DFT results

| compound | symmetry | system | theory | remark | result |
|---|---|---|---|---|---|
| [Sc(HO2)(H2O)5]²⁺(aq) | - | pentagonal bipyramidal, singlet, ligand bound by 1 O and 1 OH, protonated at coordinated O; ligand, in any protonation state: peroxide | ωB97M-V/SMD//B3LYP-D4 with 12 explicit outer waters | - | total charge on the outer waters from IAO population analysis 0.66 e |
| amorphous InGaZnO4 cooled from the melt at 3 K/ps | - | O atom (neighbours Zn at 1.95 Å (which has 3 O), Zn at 1.95 Å (4 O), Zn at 2.09 Å (5 O), In at 2.10 Å (5 O); 2.7 Å from the defect) at an O vacancy holding two H (charge 0; as two H on metals; the missing O was bonded to 1 In, 1 Ga and 1 Zn; nearest metals Zn at 2.1 Å, In at 2.1 Å, Zn at 2.7 Å, Ga at 3.0 Å and Ga at 3.1 Å) | r2SCAN ΔSCF | not checked against measurements; a learned potential made the glass | O 1s core-level binding energy shift relative to the O average in the defect-free film -0.58 eV |
| AP-stacked bilayer SnS2 along the sliding path from AbC AcB to AbC BaC | - | anion sites in capitals, lowest plane first, at a biaxial strain of +2% | HSE06-D3(BJ) on r2SCAN+rVV10 geometries | not checked against measurements | change in the electrostatic potential rise from the vacuum below to the vacuum above -17.6 mV; 2D ferroelectric polarization (half the magnitude of the out-of-plane dipole change per area on switching) 0.078 pC/m |
| pristine TiN (100) facet | - | surface Ti atom (bonded to 5 N, and to O of the adsorbate; 0.1 Å below the adsorbate-free surface's top heavy atom) beside intact adsorbed SiMe3(OEt), θ = 0.86 nm⁻² | PBEsol ΔSCF on r2SCAN+rVV10 geometries | its lab check passed, but had no case like this | titanium 2p3/2 core-electron binding energy shift (ΔCEBE) from the same level in the substrate 0.16 eV |
| aqueous cleavage of the Si-Si bond of Si(OSiH3)(SiH3)(OH)-SiH3 (a cluster model of silicon with oxygen) by F⁻ | - | 3 extra explicit H2O, [etchant] = 1 M, associative alternative to the lowest pathway found | r2SCAN-D4/SMD//B3LYP-D4 | this method missed its lab check | activation free energy at 25 °C (largest rise from the reactants or any earlier minimum) 46.1 kJ mol⁻¹ |
| reaction Mo((CH3)3CN)2(N(CH3)2)2* → Mo((CH3)3CN)2(N(CH3)2)* + N(CH3)2* on Mo(110) precovered with 9.1 H per nm² | - | slab area 1.75 × 10⁻¹⁴ cm² per cell | rev-vdW-DF2 | - | Mo-N bond length in the transition state (breaking bond) 2.81 angstrom; rigid-slab imaginary frequency at the first-order saddle point, given as a positive number 216 cm^-1; q_ads(TS), net Bader charge -1.55 e; zero-point energy correction to the forward activation energy -0.03 eV |
| Ru(10-15) slab carrying adsorbed Ru(cyclo[C(CH2CH3)CCHCHCH]) | - | - | rev-vdW-DF2 | this method missed its lab check | E_f [reference phases: Ru(s), CH4(g), H2(g)] 5.12 eV |
| Cu7Cd4As | Pnnm, #58 | crystal structure from r2SCAN, cell edges c, a, b in order of increasing length | DFT-PBEsol | - | ballistic conductance per unit area across the (111) plane 0.452 ×10¹⁵ S/m² |
| P42/nmc ZrO2 containing 3.12 cation% Y, 3.12 cation% Sc and compensating vacancies on 1.56% of O sites | - | zero stress, one Zr30YScO63 special quasirandom structure (SQS) | DFT-PBEsol | the same calculation in r2SCAN+rVV10 missed its lab check | energy relative to the polar orthorhombic Pca2_1 phase 2.1 meV per formula unit |
| SrRu2As2 | I4/mmm, #139 | structure optimized with r2SCAN | r2SCAN + spin-orbit coupling + Boltzmann transport with a constant mean free path | not checked against measurements | transverse orbital magnetoresistance ratio averaged over three axes for field times mean free path of 100 T nm 0.42 %; transverse orbital magnetoresistance ratio averaged over three axes for field times mean free path of 1000 T nm 18 %; orbital Δρ/ρ (B ∥ I, three-axis average, Bℓ = 100 T nm) 0.071 %; orbital Δρ/ρ (B ∥ I, three-axis average, Bℓ = 1000 T nm) 2.1 % |
| hexagonal La2O3 | P-3m1 | interstitial H, net spin 1 μB at charge 0 and 0 μB at charge -1, in a metastable form at charge 0 | DD-r2SCAN | one charge is never the lowest (negative U); the host also self-traps holes; from an extrapolated curve; such barriers missed their lab check, and real ones can be far lower | hole capture barrier Eb (classical, CCD, initial charge state q = -1) 0.26 eV |
| wurtzite AlN co-doped with Zn (8.33% of cation sites) and Ti (8.33% of cation sites) | - | (0001)-oriented film at +3% biaxial strain, single Al40Zn4Ti4N48 special quasirandom structure | DFT-r2SCAN | not checked against measurements | static relative permittivity εr normal to c at constant strain 9.45; static dielectric constant along c at fixed strain 12.82 |